TmPtSn in P-62m was studied in r2SCAN, where its K_0 equals 125 GPa. Within r2SCAN, cubic In5AgS8 in No. 216 is found to have an electron density-of-states effective mass of 0.13 m_0, a 300 K effective density of conduction-band states N_C of 1.1e+18 cm⁻³, a gap to the next-higher conduction band of 1.22 eV, an effective hole mass of 1.7 m_0, a hole DOS effective mass of 10 m_0 and an effective density of states at the valence band edge at room temperature of 8e+20 cm⁻³. Within r2SCAN, tetragonal Al4Au3PtCa2 in No. 115 is found to have an average atomic basin volume of calcium from Bader analysis of 14.1 Å3, an average atomic basin volume of platinum from Bader analysis of 29.9 Å3, an average atomic basin volume of gold from Bader analysis of 34.7 Å3 and an average atomic basin volume of aluminum from Bader analysis of 8.8 Å3. Within r2SCAN, CuSnF6 in P-1 is found to have a V_zz(Cu) of -26.4 ×10²¹ V/m², a Cu quadrupolar asymmetry parameter η_Q of 0.02, a modulus of the copper nuclear quadrupole coupling e²Qq/h of 140 MHz, a highest pure quadrupole resonance frequency of copper of 70.2 MHz, a V_zz(Sn) of -10.0 ×10²¹ V/m² and a Sn quadrupolar asymmetry parameter η_Q of 0.08. tetragonal Y4LiSe5 in No. 87 was studied in r2SCAN, where its Drude plasma frequency equals 4.26 eV, its Fermi velocity v_F (rms) equals 7.29 ×10⁵ m/s, its ρ_0λ product equals 20.4 ×10⁻¹⁶ Ω m², its lowest Drude plasma frequency equals 3.65 eV, its ω_p,max equals 5.27 eV and its best-axis ρλ equals 13.5 ×10⁻¹⁶ Ω m². La3CuAl3 in C2/m was studied in r2SCAN, where its V_zz(Cu) equals 1.27 ×10²¹ V/m², its Cu quadrupolar asymmetry parameter η_Q equals 0.61, its modulus of the copper nuclear quadrupole coupling e²Qq/h equals 6.74 MHz and its highest pure quadrupole resonance frequency of copper equals 3.57 MHz. Within r2SCAN, rhombohedral Sc3MnTl3S8 in No. 166 is found to have a V_zz(Tl) of -12.6 ×10²¹ V/m², a Tl quadrupolar asymmetry parameter η_Q of 0.34, a V_zz(Mn) of -0.67 ×10²¹ V/m², a Mn quadrupolar asymmetry parameter η_Q of 0.01, a modulus of the manganese nuclear quadrupole coupling e²Qq/h of 5.37 MHz and a highest pure quadrupole resonance frequency of manganese of 1.61 MHz. Within r2SCAN+U, tetragonal Mn2Sr3O5Cl2 in No. 139 is found to have a D(E_F) of 0.18 per eV per atom. L12 Fe3Ni in Pm-3m was studied in r2SCAN, where its volume per atom equals 12 Å3/atom. Within r2SCAN+rVV10, orthorhombic Bi5MgLa2 in No. 65 is found to have a 450 nm reflectance of 59 %, a 550 nm reflectance of 60 %, a 633 nm reflectance of 61 % and a 650 nm reflectance of 61 %. Within r2SCAN, MgPd2Bi in Fm-3m is found to have a 4d orbital population per Pd atom (occupied states) of 9.5, an occupied Pd 4d band center relative to the Fermi level of -3.04 eV, a 6s orbital population per Bi atom (occupied states) of 1.8, an occupied Bi 6s band center relative to the Fermi level of -11.28 eV, a 6p orbital population per Bi atom (occupied states) of 3.6 and an occupied Bi 6p band center relative to the Fermi level of -3.94 eV. Within r2SCAN, Sc6Rh2Zn in Immm is found to have a ρλ along the worst axis of 41.7 ×10⁻¹⁶ Ω m². Within r2SCAN, monoclinic Hf2NaK3O6 in No. 12 is found to have an electron band mass of 0.94 m_0. Fr5NaI6 in C2/m was studied in r2SCAN+rVV10, where its volume per atom equals 54 Å3/atom. orthorhombic Rh3V in No. 59 was studied in r2SCAN, where its Re ε_r at 633 nm wavelength equals -3.4 and its imaginary dielectric function ε_2(633 nm) equals 62. Within r2SCAN+rVV10, triclinic C15H11NO4S in No. 2 is found to have an effective electron mass at 3° to the [011] direction of 2.1 m_0, an effective electron mass at 14° to the [01−1] direction of 14 m_0 and an electron eff. mass (13° off the (100) normal) of 29 m_0.